Simulation summary

MnFe<sub>2</sub>Al<sub>4</sub> (R-3m), under 10 GPa / PET-OMat-S (machine-learned potential) / mean atomic volume: 12.7 Å³/atom
K<sub>2</sub>NaUF<sub>6</sub> (Fm-3m) / PBEsol+SOC / largest local magnetic moment (spin contribution): 2.339 Bohr magnetons / largest magnitude of the atomic orbital moment μ<sub>L</sub>: 3.727 Bohr magnetons
AgGaS<sub>2</sub> (P3m1), +1.5% [11-20] uniaxial strain / GLLB-SC / computed smallest valence-to-conduction band gap at the same k-point: 1.934 eV; vs experimental value: unstrained AgGaS2 (I-42d): band gap 2.73 eV (direct)
Mn3Al3SiGe2 (Fmm2) / DFT-r2SCAN / mean atomic volume: 12.5 Å³/atom